Relaxed structures from a DFT study of the etch step (*Ge)(*GeH)(*Si)Si(OH) + H2O(g) + H2O(g) → (*Ge)(*Si)Si(OH)2 + *GeH2 + H2O(g) (H2O breaking the Si-Ge dimer bond, with a second H2O as the proton's relay) on Si0.5Ge0.5(100)-(2×1), with one H on each dimer atom

They can include metastable forms, forms that only their symmetry keeps from distorting, and reference structures, such as a clean host or a free molecule. Many lattices were held, and may come from another functional. Learned potentials proposed many of the starting structures, and made any amorphous part.

A slab (28 Ge, 28 H, 3 O and 28 Si atoms), relaxed in r2SCAN+rVV10 with the first 32 atoms held:
87
Lattice="11.0667 0 0 0 11.0667 0 0 0 25" pbc="T T F"
H 3.598 0.842 6.015
H 9.121 0.841 6.005
H 4.704 1.916 6.021
H 10.257 1.954 6.036
H 0.807 3.582 6.037
H 6.372 3.599 6.016
H 1.93 4.685 6.029
H 7.483 4.721 6.046
H 9.133 6.326 6.044
H 3.584 6.371 6
H 4.724 7.489 6.036
H 10.237 7.505 6.044
H 0.831 9.102 6.049
H 6.342 9.119 6.042
H 1.928 10.234 6.016
H 7.467 10.225 6.018
Ge 2.767 0 6.959
Ge 8.3 0 6.959
Si 0 2.767 6.959
Ge 5.533 2.767 6.959
Ge 2.767 5.533 6.959
Si 8.3 5.533 6.959
Si 0 8.3 6.959
Si 5.533 8.3 6.959
Si 1.383 1.383 8.343
Ge 6.917 1.383 8.343
Si 4.15 4.15 8.343
Ge 9.683 4.15 8.343
Si 1.383 6.917 8.343
Si 6.917 6.917 8.343
Ge 4.15 9.683 8.343
Ge 9.683 9.683 8.343
Si 2.718 2.809 9.671
Si 0.05 5.513 9.707
Ge 5.539 5.533 9.729
Ge 2.757 8.279 9.746
Si 8.256 8.295 9.689
Si 5.548 11.047 9.719
Ge 11.064 0.05 9.763
Ge 8.333 2.744 9.795
Ge 4.111 1.39 10.986
Ge 9.659 6.894 11
Si 1.363 4.125 11.135
Si 6.943 4.171 11.078
Si 1.397 9.706 11.058
Si 9.718 1.403 11.24
Ge 4.169 6.921 11.23
Ge 6.906 9.659 11.171
Ge 5.529 2.783 12.367
Si 8.286 5.534 12.4
Ge 11.048 8.333 12.362
Si 2.77 11.053 12.363
Si 0.037 2.768 12.595
Ge 2.726 5.492 12.611
Ge 8.342 11.05 12.631
Si 5.548 8.3 12.661
Si 1.459 1.284 13.824
Si 4.082 9.771 13.846
Ge 6.821 1.423 13.913
Ge 9.645 4.23 13.913
Si 6.998 6.839 13.887
Ge 1.27 6.976 13.915
Si 9.773 9.605 13.921
Ge 4.222 4.089 13.963
Si 4.996 0.45 15.115
Ge 3.259 2.175 15.15
Si 6.079 5.053 15.148
Ge 2.255 8.864 15.117
Si 0.504 10.592 15.069
Ge 7.764 3.281 15.164
Si 10.537 6.065 15.184
Ge 8.811 7.792 15.17
H 5.357 0.046 16.506
H 11.015 5.715 16.547
H 0.165 11.011 16.465
H 2.818 2.512 16.597
H 8.092 2.848 16.603
H 8.382 8.215 16.587
H 2.654 8.522 16.575
O 5.761 5.396 16.752
H 5.132 6.102 16.932
H 10.336 2.483 17.452
O 8.579 5.484 17.482
H 7.643 5.31 17.644
H 0.25 3.59 17.827
H 9.065 4.688 17.756
O 10.422 3.276 17.992

A slab (28 Ge, 28 H, 3 O and 28 Si atoms), relaxed in r2SCAN+rVV10 with the first 32 atoms held:
87
Lattice="11.0667 0 0 0 11.0667 0 0 0 25" pbc="T T F"
H 3.598 0.842 6.015
H 9.121 0.841 6.005
H 4.704 1.916 6.021
H 10.257 1.954 6.036
H 0.807 3.582 6.037
H 6.372 3.599 6.016
H 1.93 4.685 6.029
H 7.483 4.721 6.046
H 9.133 6.326 6.044
H 3.584 6.371 6
H 4.724 7.489 6.036
H 10.237 7.505 6.044
H 0.831 9.102 6.049
H 6.342 9.119 6.042
H 1.928 10.234 6.016
H 7.467 10.225 6.018
Ge 2.767 0 6.959
Ge 8.3 0 6.959
Si 0 2.767 6.959
Ge 5.533 2.767 6.959
Ge 2.767 5.533 6.959
Si 8.3 5.533 6.959
Si 0 8.3 6.959
Si 5.533 8.3 6.959
Si 1.383 1.383 8.343
Ge 6.917 1.383 8.343
Si 4.15 4.15 8.343
Ge 9.683 4.15 8.343
Si 1.383 6.917 8.343
Si 6.917 6.917 8.343
Ge 4.15 9.683 8.343
Ge 9.683 9.683 8.343
Si 2.745 2.801 9.673
Si 0.039 5.516 9.707
Ge 5.53 5.537 9.731
Ge 2.751 8.281 9.744
Si 8.266 8.276 9.687
Si 5.543 11.064 9.719
Ge 11.059 0.052 9.763
Ge 8.334 2.74 9.797
Ge 4.152 1.419 11.038
Ge 9.636 6.862 11.039
Si 1.37 4.121 11.094
Si 6.934 4.168 11.073
Si 1.396 9.712 11.058
Ge 6.908 9.658 11.122
Si 9.714 1.399 11.246
Ge 4.153 6.922 11.232
Si 2.769 0.005 12.359
Si 8.231 5.5 12.446
Ge 11.038 8.331 12.359
Ge 5.579 2.828 12.459
Si 0.062 2.785 12.556
Ge 2.701 5.472 12.592
Si 5.541 8.341 12.613
Ge 8.314 11.023 12.605
Si 1.458 1.3 13.817
Si 4.086 9.792 13.827
Ge 9.662 4.201 13.895
Si 6.957 6.898 13.857
Ge 1.272 6.981 13.908
Si 9.768 9.611 13.913
Ge 6.855 1.391 13.964
Ge 4.191 4.119 13.99
Si 4.988 0.451 15.136
Si 10.522 6.059 15.149
Ge 8.793 7.797 15.146
Ge 2.243 8.9 15.084
Si 0.494 10.608 15.058
Ge 3.249 2.18 15.164
Ge 8.564 2.515 15.274
Si 5.555 5.634 15.263
H 9.653 1.424 15.375
H 3.821 6.964 15.956
O 6.58 4.835 16.281
O 4.637 6.554 16.264
H 5.317 0.02 16.525
H 10.901 5.688 16.546
H 2.648 8.56 16.543
H 0.2 10.976 16.472
H 2.805 2.498 16.611
H 8.381 8.163 16.588
H 8.233 2.917 16.705
H 6.187 4.437 17.068
H 8.128 5.335 17.481
H 9.411 5.521 18.293
O 8.512 5.184 18.355

A slab (28 Ge, 28 H, 3 O and 28 Si atoms), relaxed in r2SCAN+rVV10 with the first 32 atoms held:
87
Lattice="11.0667 0 0 0 11.0667 0 0 0 25" pbc="T T F"
H 3.598 0.842 6.015
H 9.121 0.841 6.005
H 4.704 1.916 6.021
H 10.257 1.954 6.036
H 0.807 3.582 6.037
H 6.372 3.599 6.016
H 1.93 4.685 6.029
H 7.483 4.721 6.046
H 9.133 6.326 6.044
H 3.584 6.371 6
H 4.724 7.489 6.036
H 10.237 7.505 6.044
H 0.831 9.102 6.049
H 6.342 9.119 6.042
H 1.928 10.234 6.016
H 7.467 10.225 6.018
Ge 2.767 0 6.959
Ge 8.3 0 6.959
Si 0 2.767 6.959
Ge 5.533 2.767 6.959
Ge 2.767 5.533 6.959
Si 8.3 5.533 6.959
Si 0 8.3 6.959
Si 5.533 8.3 6.959
Si 1.383 1.383 8.343
Ge 6.917 1.383 8.343
Si 4.15 4.15 8.343
Ge 9.683 4.15 8.343
Si 1.383 6.917 8.343
Si 6.917 6.917 8.343
Ge 4.15 9.683 8.343
Ge 9.683 9.683 8.343
Si 2.724 2.808 9.674
Si 0.054 5.511 9.705
Ge 5.532 5.534 9.729
Ge 2.753 8.279 9.746
Si 8.257 8.3 9.688
Si 5.548 11.05 9.719
Ge 11.065 0.045 9.766
Ge 8.333 2.74 9.793
Ge 4.117 1.39 10.997
Ge 9.664 6.897 10.99
Si 1.366 4.123 11.135
Si 6.933 4.163 11.07
Si 1.398 9.703 11.067
Si 9.717 1.397 11.239
Ge 4.158 6.919 11.233
Ge 6.905 9.666 11.172
Ge 5.537 2.78 12.387
Si 8.278 5.539 12.365
Ge 11.052 8.321 12.373
Si 2.77 11.055 12.369
Si 0.043 2.759 12.584
Ge 2.727 5.481 12.626
Si 5.534 8.31 12.648
Ge 8.339 11.054 12.645
Si 1.461 1.286 13.832
Si 6.986 6.843 13.844
Ge 9.628 4.222 13.858
Ge 1.289 6.982 13.942
Si 9.785 9.61 13.924
Si 4.084 9.777 13.851
Ge 6.832 1.43 13.95
Ge 4.229 4.087 13.98
Si 4.998 0.449 15.133
Si 6.071 5.105 15.146
Si 10.515 6.043 15.138
Ge 8.793 7.785 15.13
Ge 2.267 8.876 15.142
Si 0.51 10.595 15.083
Ge 3.262 2.174 15.164
Ge 7.772 3.321 15.17
H 5.347 0.03 16.521
H 10.84 5.645 16.546
H 0.164 11.008 16.475
H 2.823 2.507 16.61
H 8.207 2.977 16.607
H 8.364 8.151 16.571
H 2.666 8.536 16.595
O 5.759 5.66 16.67
H 5.614 4.952 17.347
H 7.502 5.955 17.746
H 8.935 5.464 18.011
O 8.065 5.536 18.418
O 6.002 3.733 18.497
H 6.869 4.156 18.672
H 5.546 3.703 19.343

A slab (28 Ge, 28 H, 3 O and 28 Si atoms), relaxed in r2SCAN+rVV10 with the first 32 atoms held:
87
Lattice="11.0667 0 0 0 11.0667 0 0 0 25" pbc="T T F"
H 3.598 0.842 6.015
H 9.121 0.841 6.005
H 4.704 1.916 6.021
H 10.257 1.954 6.036
H 0.807 3.582 6.037
H 6.372 3.599 6.016
H 1.93 4.685 6.029
H 7.483 4.721 6.046
H 9.133 6.326 6.044
H 3.584 6.371 6
H 4.724 7.489 6.036
H 10.237 7.505 6.044
H 0.831 9.102 6.049
H 6.342 9.119 6.042
H 1.928 10.234 6.016
H 7.467 10.225 6.018
Ge 2.767 0 6.959
Ge 8.3 0 6.959
Si 0 2.767 6.959
Ge 5.533 2.767 6.959
Ge 2.767 5.533 6.959
Si 8.3 5.533 6.959
Si 0 8.3 6.959
Si 5.533 8.3 6.959
Si 1.383 1.383 8.343
Ge 6.917 1.383 8.343
Si 4.15 4.15 8.343
Ge 9.683 4.15 8.343
Si 1.383 6.917 8.343
Si 6.917 6.917 8.343
Ge 4.15 9.683 8.343
Ge 9.683 9.683 8.343
Si 2.723 2.809 9.675
Si 0.054 5.512 9.705
Ge 5.534 5.531 9.728
Ge 2.754 8.276 9.745
Si 8.257 8.301 9.688
Si 5.547 11.053 9.72
Ge 11.064 0.046 9.765
Ge 8.332 2.74 9.794
Ge 4.119 1.394 10.999
Ge 9.666 6.898 10.991
Si 1.365 4.123 11.136
Si 6.935 4.163 11.073
Si 1.396 9.701 11.061
Si 9.716 1.398 11.24
Ge 4.159 6.914 11.231
Ge 6.906 9.669 11.17
Ge 5.534 2.788 12.395
Si 8.282 5.539 12.366
Ge 11.053 8.324 12.372
Si 2.768 11.053 12.36
Si 0.04 2.759 12.586
Ge 2.726 5.48 12.626
Si 5.543 8.303 12.641
Ge 8.344 11.052 12.648
Si 1.457 1.278 13.825
Si 6.995 6.843 13.841
Si 4.077 9.76 13.833
Ge 9.637 4.234 13.867
Ge 1.286 6.979 13.937
Si 9.783 9.603 13.929
Ge 6.839 1.436 13.953
Ge 4.224 4.092 13.991
Si 4.981 0.447 15.093
Ge 8.794 7.781 15.141
Ge 2.267 8.869 15.138
Si 0.512 10.588 15.08
Ge 3.247 2.174 15.159
Ge 7.751 3.355 15.162
Si 6.043 5.144 15.166
Si 10.523 6.049 15.154
H 5.32 0.002 16.488
H 10.87 5.647 16.548
H 0.18 11.003 16.475
H 2.815 2.472 16.612
H 8.19 3.001 16.611
O 5.726 5.749 16.647
H 8.36 8.155 16.573
H 2.678 8.533 16.59
H 5.108 5.272 17.262
H 5.556 1.459 17.715
H 6.647 2.535 17.738
O 5.83 2.262 18.179
H 4.679 3.569 18.341
O 4.153 4.398 18.295
H 4.16 4.762 19.184

A slab (28 Ge, 28 H, 3 O and 28 Si atoms), relaxed in r2SCAN+rVV10 with the first 32 atoms held:
87
Lattice="11.0667 0 0 0 11.0667 0 0 0 25" pbc="T T F"
H 3.598 0.842 6.015
H 9.121 0.841 6.005
H 4.704 1.916 6.021
H 10.257 1.954 6.036
H 0.807 3.582 6.037
H 6.372 3.599 6.016
H 1.93 4.685 6.029
H 7.483 4.721 6.046
H 9.133 6.326 6.044
H 3.584 6.371 6
H 4.724 7.489 6.036
H 10.237 7.505 6.044
H 0.831 9.102 6.049
H 6.342 9.119 6.042
H 1.928 10.234 6.016
H 7.467 10.225 6.018
Ge 2.767 0 6.959
Ge 8.3 0 6.959
Si 0 2.767 6.959
Ge 5.533 2.767 6.959
Ge 2.767 5.533 6.959
Si 8.3 5.533 6.959
Si 0 8.3 6.959
Si 5.533 8.3 6.959
Si 1.383 1.383 8.343
Ge 6.917 1.383 8.343
Si 4.15 4.15 8.343
Ge 9.683 4.15 8.343
Si 1.383 6.917 8.343
Si 6.917 6.917 8.343
Ge 4.15 9.683 8.343
Ge 9.683 9.683 8.343
Si 2.725 2.809 9.676
Si 0.057 5.51 9.704
Ge 5.535 5.528 9.728
Ge 2.754 8.276 9.745
Si 8.256 8.304 9.688
Si 5.547 11.054 9.721
Ge 11.062 0.046 9.764
Ge 8.332 2.738 9.793
Ge 4.121 1.397 11.003
Ge 9.667 6.899 10.985
Si 1.369 4.123 11.138
Si 6.933 4.157 11.074
Si 1.397 9.703 11.06
Si 9.715 1.398 11.241
Ge 4.161 6.913 11.227
Ge 6.909 9.675 11.173
Ge 5.543 2.778 12.409
Si 8.286 5.536 12.355
Ge 11.053 8.323 12.369
Si 2.765 11.056 12.359
Si 0.039 2.76 12.584
Ge 2.734 5.478 12.63
Si 5.536 8.31 12.633
Ge 8.337 -0.001 12.659
Si 1.456 1.281 13.827
Si 6.99 6.841 13.821
Si 4.089 9.782 13.829
Ge 9.627 4.226 13.859
Ge 1.287 6.979 13.935
Si 9.781 9.606 13.924
Ge 6.832 1.434 13.991
Ge 4.223 4.08 14.004
Si 4.992 0.431 15.149
Si 6.086 5.1 15.138
Si 10.521 6.042 15.14
Ge 8.793 7.776 15.124
Ge 2.273 8.877 15.12
Si 0.508 10.589 15.078
Ge 3.254 2.155 15.17
Ge 7.785 3.331 15.202
H 10.852 5.647 16.541
H 0.17 10.997 16.474
H 5.306 11 16.515
H 2.78 2.483 16.607
H 8.255 3.029 16.635
H 8.349 8.145 16.56
H 2.688 8.534 16.574
O 5.794 5.654 16.697
H 5.391 6.527 16.755
O 5.658 2.502 17.469
H 4.805 2.364 17.892
H 6.144 3.094 18.079
H 6.627 5.059 18.212
O 6.908 4.481 18.945
H 7.87 4.497 18.932

A slab (28 Ge, 28 H, 3 O and 28 Si atoms), relaxed in r2SCAN+rVV10 with the first 32 atoms held:
87
Lattice="11.0667 0 0 0 11.0667 0 0 0 25" pbc="T T F"
H 3.598 0.842 6.015
H 9.121 0.841 6.005
H 4.704 1.916 6.021
H 10.257 1.954 6.036
H 0.807 3.582 6.037
H 6.372 3.599 6.016
H 1.93 4.685 6.029
H 7.483 4.721 6.046
H 9.133 6.326 6.044
H 3.584 6.371 6
H 4.724 7.489 6.036
H 10.237 7.505 6.044
H 0.831 9.102 6.049
H 6.342 9.119 6.042
H 1.928 10.234 6.016
H 7.467 10.225 6.018
Ge 2.767 0 6.959
Ge 8.3 0 6.959
Si 0 2.767 6.959
Ge 5.533 2.767 6.959
Ge 2.767 5.533 6.959
Si 8.3 5.533 6.959
Si 0 8.3 6.959
Si 5.533 8.3 6.959
Si 1.383 1.383 8.343
Ge 6.917 1.383 8.343
Si 4.15 4.15 8.343
Ge 9.683 4.15 8.343
Si 1.383 6.917 8.343
Si 6.917 6.917 8.343
Ge 4.15 9.683 8.343
Ge 9.683 9.683 8.343
Si 2.719 2.809 9.671
Si 0.049 5.513 9.706
Ge 5.538 5.534 9.73
Ge 2.756 8.279 9.746
Si 8.256 8.296 9.69
Si 5.549 11.046 9.719
Ge 11.064 0.05 9.763
Ge 8.333 2.744 9.794
Ge 4.112 1.388 10.985
Ge 9.66 6.894 11.001
Si 1.362 4.125 11.134
Si 6.943 4.171 11.078
Si 1.398 9.706 11.058
Si 9.717 1.404 11.239
Ge 4.168 6.922 11.231
Ge 6.905 9.659 11.173
Ge 5.537 2.774 12.364
Si 8.285 5.537 12.4
Ge 11.052 8.332 12.362
Si 2.771 11.054 12.363
Si 0.037 2.769 12.594
Ge 2.722 5.494 12.61
Ge 8.343 11.051 12.632
Si 5.546 8.301 12.663
Si 1.458 1.284 13.824
Si 4.081 9.772 13.847
Ge 6.829 1.425 13.921
Ge 4.223 4.086 13.947
Ge 9.642 4.229 13.909
Si 7 6.845 13.888
Ge 1.278 6.984 13.921
Si 9.778 9.608 13.916
Si 5.001 0.449 15.115
Ge 3.264 2.174 15.146
Si 6.059 5.074 15.138
Ge 2.26 8.872 15.128
Si 0.505 10.594 15.071
Ge 7.755 3.299 15.166
Si 10.533 6.072 15.17
Ge 8.809 7.801 15.168
H 5.353 0.044 16.507
H 10.992 5.716 16.542
H 0.161 11.015 16.465
H 2.827 2.52 16.594
H 8.092 2.869 16.605
H 8.388 8.23 16.584
H 2.657 8.53 16.583
O 5.673 5.547 16.695
H 4.865 5.172 17.06
H 10.894 3.816 17.428
O 8.456 5.577 17.483
H 7.51 5.477 17.65
H 10.122 2.578 17.873
H 8.895 4.798 17.861
O 10.332 3.481 18.137

A slab (28 Ge, 28 H, 3 O and 28 Si atoms), relaxed in r2SCAN+rVV10 with the first 32 atoms held:
87
Lattice="11.0667 0 0 0 11.0667 0 0 0 27.5" pbc="T T F"
H 3.598 0.842 6.015
H 9.121 0.841 6.005
H 4.704 1.916 6.021
H 10.257 1.954 6.036
H 0.807 3.582 6.037
H 6.372 3.599 6.017
H 1.93 4.685 6.029
H 7.483 4.721 6.046
H 9.133 6.326 6.044
H 3.584 6.371 6
H 4.724 7.489 6.036
H 10.237 7.505 6.044
H 0.831 9.102 6.049
H 6.342 9.119 6.042
H 1.928 10.234 6.017
H 7.467 10.225 6.018
Ge 2.767 0 6.959
Ge 8.3 0 6.959
Si 0 2.767 6.959
Ge 5.533 2.767 6.959
Ge 2.767 5.533 6.959
Si 8.3 5.533 6.959
Si 0 8.3 6.959
Si 5.533 8.3 6.959
Si 1.383 1.383 8.343
Ge 6.917 1.383 8.343
Si 4.15 4.15 8.343
Ge 9.683 4.15 8.343
Si 1.383 6.917 8.343
Si 6.917 6.917 8.343
Ge 4.15 9.683 8.343
Ge 9.683 9.683 8.343
Si 2.718 2.81 9.67
Si 0.05 5.513 9.706
Ge 5.537 5.534 9.727
Ge 2.757 8.279 9.746
Si 8.256 8.295 9.689
Si 5.549 11.046 9.718
Ge 11.065 0.05 9.763
Ge 8.334 2.742 9.794
Ge 4.111 1.389 10.982
Ge 9.659 6.894 11
Si 1.363 4.125 11.135
Si 6.94 4.169 11.074
Si 1.397 9.705 11.058
Si 9.718 1.402 11.239
Ge 4.167 6.919 11.232
Ge 6.907 9.659 11.171
Ge 5.529 2.779 12.364
Si 8.283 5.534 12.395
Ge 11.048 8.333 12.363
Si 2.771 11.053 12.36
Si 0.037 2.768 12.593
Ge 2.723 5.49 12.614
Ge 8.342 11.05 12.632
Si 5.547 8.3 12.659
Si 1.459 1.282 13.822
Si 4.082 9.771 13.844
Ge 6.821 1.424 13.914
Ge 9.643 4.232 13.907
Si 6.998 6.84 13.883
Ge 1.269 6.977 13.919
Si 9.773 9.605 13.923
Ge 4.22 4.084 13.96
Si 4.997 0.448 15.115
Ge 3.259 2.17 15.148
Si 6.073 5.057 15.144
Ge 2.257 8.865 15.12
Si 0.504 10.592 15.07
Ge 7.761 3.287 15.161
Si 10.534 6.063 15.183
Ge 8.81 7.791 15.171
H 5.357 0.043 16.505
H 11.001 5.696 16.546
H 0.167 11.013 16.466
H 2.819 2.51 16.594
H 8.094 2.856 16.599
H 8.379 8.219 16.585
H 2.657 8.524 16.577
O 5.739 5.41 16.742
H 5.096 6.108 16.905
H 10.289 2.639 17.413
O 8.546 5.514 17.477
H 7.61 5.351 17.652
H 9.03 4.73 17.787
O 10.307 3.307 18.108
H 0.154 3.612 18.133

A slab (28 Ge, 28 H, 3 O and 28 Si atoms), relaxed in r2SCAN+rVV10 with the first 32 atoms held:
87
Lattice="11.0667 0 0 0 11.0667 0 0 0 27.5" pbc="T T F"
H 3.598 0.842 6.015
H 9.121 0.841 6.005
H 4.704 1.916 6.021
H 10.257 1.954 6.036
H 0.807 3.582 6.037
H 6.372 3.599 6.017
H 1.93 4.685 6.029
H 7.483 4.721 6.046
H 9.133 6.326 6.044
H 3.584 6.371 6
H 4.724 7.489 6.036
H 10.237 7.505 6.044
H 0.831 9.102 6.049
H 6.342 9.119 6.042
H 1.928 10.234 6.017
H 7.467 10.225 6.018
Ge 2.767 0 6.959
Ge 8.3 0 6.959
Si 0 2.767 6.959
Ge 5.533 2.767 6.959
Ge 2.767 5.533 6.959
Si 8.3 5.533 6.959
Si 0 8.3 6.959
Si 5.533 8.3 6.959
Si 1.383 1.383 8.343
Ge 6.917 1.383 8.343
Si 4.15 4.15 8.343
Ge 9.683 4.15 8.343
Si 1.383 6.917 8.343
Si 6.917 6.917 8.343
Ge 4.15 9.683 8.343
Ge 9.683 9.683 8.343
Si 2.745 2.801 9.674
Si 0.039 5.517 9.707
Ge 5.531 5.536 9.728
Ge 2.752 8.281 9.744
Si 8.266 8.275 9.688
Si 5.542 11.064 9.718
Ge 11.061 0.051 9.763
Ge 8.335 2.739 9.795
Ge 4.151 1.418 11.038
Ge 9.638 6.864 11.041
Si 1.37 4.122 11.095
Si 6.934 4.167 11.07
Si 1.396 9.71 11.058
Ge 6.907 9.659 11.121
Si 9.716 1.399 11.244
Ge 4.155 6.921 11.23
Si 2.769 0.003 12.358
Si 8.23 5.499 12.445
Ge 11.038 8.335 12.363
Ge 5.579 2.827 12.455
Si 0.062 2.786 12.555
Ge 2.702 5.474 12.593
Si 5.54 8.341 12.612
Ge 8.313 11.026 12.603
Si 1.456 1.298 13.816
Si 4.085 9.791 13.828
Ge 9.661 4.201 13.896
Si 6.955 6.897 13.854
Ge 1.271 6.983 13.911
Si 9.766 9.614 13.914
Ge 6.853 1.392 13.962
Ge 4.19 4.116 13.985
Si 4.987 0.451 15.135
Si 10.519 6.059 15.149
Ge 8.787 7.799 15.144
Ge 2.243 8.902 15.089
Si 0.492 10.609 15.059
Ge 3.247 2.178 15.161
Ge 8.56 2.516 15.273
Si 5.55 5.633 15.259
H 9.648 1.424 15.38
H 3.794 6.933 15.947
O 6.572 4.839 16.283
O 4.626 6.555 16.254
H 5.317 0.021 16.524
H 10.896 5.688 16.546
H 2.647 8.565 16.548
H 0.197 10.98 16.472
H 2.803 2.499 16.608
H 8.375 8.164 16.586
H 8.227 2.922 16.704
H 6.175 4.442 17.068
H 8.111 5.341 17.481
H 9.416 5.49 18.265
O 8.499 5.215 18.357

A slab (28 Ge, 28 H, 3 O and 28 Si atoms), relaxed in r2SCAN+rVV10 with the first 32 atoms held:
87
Lattice="11.0667 0 0 0 11.0667 0 0 0 27.5" pbc="T T F"
H 3.598 0.842 6.015
H 9.121 0.841 6.005
H 4.704 1.916 6.021
H 10.257 1.954 6.036
H 0.807 3.582 6.037
H 6.372 3.599 6.017
H 1.93 4.685 6.029
H 7.483 4.721 6.046
H 9.133 6.326 6.044
H 3.584 6.371 6
H 4.724 7.489 6.036
H 10.237 7.505 6.044
H 0.831 9.102 6.049
H 6.342 9.119 6.042
H 1.928 10.234 6.017
H 7.467 10.225 6.018
Ge 2.767 0 6.959
Ge 8.3 0 6.959
Si 0 2.767 6.959
Ge 5.533 2.767 6.959
Ge 2.767 5.533 6.959
Si 8.3 5.533 6.959
Si 0 8.3 6.959
Si 5.533 8.3 6.959
Si 1.383 1.383 8.343
Ge 6.917 1.383 8.343
Si 4.15 4.15 8.343
Ge 9.683 4.15 8.343
Si 1.383 6.917 8.343
Si 6.917 6.917 8.343
Ge 4.15 9.683 8.343
Ge 9.683 9.683 8.343
Si 2.726 2.808 9.675
Si 0.056 5.511 9.704
Ge 5.533 5.53 9.726
Ge 2.754 8.277 9.745
Si 8.255 8.305 9.688
Si 5.548 11.053 9.72
Ge 11.062 0.046 9.764
Ge 8.332 2.738 9.792
Ge 4.123 1.396 11
Ge 9.668 6.901 10.984
Si 1.369 4.122 11.137
Si 6.933 4.159 11.069
Si 1.396 9.704 11.059
Si 9.714 1.398 11.24
Ge 4.16 6.913 11.228
Ge 6.908 9.674 11.174
Ge 5.547 2.777 12.404
Si 8.284 5.537 12.352
Ge 11.054 8.324 12.369
Si 2.766 11.057 12.357
Si 0.039 2.761 12.583
Ge 2.733 5.477 12.628
Si 5.536 8.309 12.636
Ge 8.338 -0.001 12.659
Si 1.456 1.281 13.825
Si 6.989 6.838 13.823
Si 4.089 9.783 13.827
Ge 9.628 4.229 13.856
Ge 1.287 6.978 13.935
Si 9.782 9.606 13.924
Ge 6.833 1.435 13.99
Ge 4.223 4.075 13.998
Si 4.993 0.431 15.148
Si 6.082 5.095 15.136
Si 10.52 6.043 15.139
Ge 8.792 7.775 15.122
Ge 2.275 8.876 15.118
Si 0.51 10.589 15.079
Ge 3.253 2.152 15.169
Ge 7.788 3.331 15.202
H 10.852 5.645 16.54
H 0.174 10.998 16.475
H 5.306 10.998 16.513
H 2.781 2.483 16.605
H 8.26 3.028 16.632
H 8.352 8.143 16.558
H 2.69 8.533 16.573
O 5.778 5.64 16.695
H 5.247 6.442 16.759
O 5.679 2.475 17.474
H 4.84 2.328 17.921
H 6.175 3.072 18.07
H 6.605 5.06 18.209
O 6.906 4.483 18.936
H 7.864 4.565 18.95

A slab (28 Ge, 28 H, 3 O and 28 Si atoms), relaxed in r2SCAN+rVV10 with the first 32 atoms held:
87
Lattice="11.0667 0 0 0 11.0667 0 0 0 27.5" pbc="T T F"
H 3.598 0.842 6.015
H 9.121 0.841 6.005
H 4.704 1.916 6.021
H 10.257 1.954 6.036
H 0.807 3.582 6.037
H 6.372 3.599 6.017
H 1.93 4.685 6.029
H 7.483 4.721 6.046
H 9.133 6.326 6.044
H 3.584 6.371 6
H 4.724 7.489 6.036
H 10.237 7.505 6.044
H 0.831 9.102 6.049
H 6.342 9.119 6.042
H 1.928 10.234 6.017
H 7.467 10.225 6.018
Ge 2.767 0 6.959
Ge 8.3 0 6.959
Si 0 2.767 6.959
Ge 5.533 2.767 6.959
Ge 2.767 5.533 6.959
Si 8.3 5.533 6.959
Si 0 8.3 6.959
Si 5.533 8.3 6.959
Si 1.383 1.383 8.343
Ge 6.917 1.383 8.343
Si 4.15 4.15 8.343
Ge 9.683 4.15 8.343
Si 1.383 6.917 8.343
Si 6.917 6.917 8.343
Ge 4.15 9.683 8.343
Ge 9.683 9.683 8.343
Si 2.718 2.81 9.67
Si 0.048 5.514 9.706
Ge 5.536 5.534 9.727
Ge 2.756 8.28 9.746
Si 8.255 8.296 9.69
Si 5.549 11.046 9.718
Ge 11.064 0.05 9.763
Ge 8.333 2.744 9.793
Ge 4.11 1.387 10.982
Ge 9.659 6.895 11.001
Si 1.361 4.125 11.133
Si 6.941 4.171 11.075
Si 1.397 9.706 11.059
Si 9.716 1.402 11.238
Ge 4.167 6.921 11.231
Ge 6.905 9.658 11.173
Ge 5.534 2.774 12.361
Si 8.282 5.537 12.397
Ge 11.05 8.332 12.364
Si 2.77 11.053 12.361
Si 0.037 2.768 12.592
Ge 2.72 5.494 12.609
Ge 8.342 11.051 12.632
Si 5.545 8.3 12.663
Si 1.456 1.283 13.822
Si 4.079 9.771 13.846
Ge 6.825 1.424 13.917
Ge 4.218 4.084 13.944
Ge 9.641 4.229 13.906
Si 6.998 6.842 13.887
Ge 1.275 6.982 13.923
Si 9.775 9.607 13.919
Si 4.999 0.448 15.113
Ge 3.26 2.171 15.143
Si 6.055 5.069 15.135
Ge 2.258 8.87 15.128
Si 0.503 10.593 15.072
Ge 7.753 3.297 15.159
Si 10.53 6.069 15.171
Ge 8.806 7.8 15.171
H 5.353 0.044 16.505
H 10.989 5.71 16.542
H 0.163 11.017 16.465
H 2.824 2.519 16.591
H 8.09 2.866 16.597
H 8.383 8.228 16.585
H 2.657 8.53 16.583
O 5.67 5.534 16.696
H 4.844 5.189 17.047
H 10.894 3.82 17.414
O 8.444 5.574 17.471
H 7.499 5.469 17.643
H 10.123 2.581 17.86
H 8.89 4.799 17.85
O 10.327 3.486 18.12
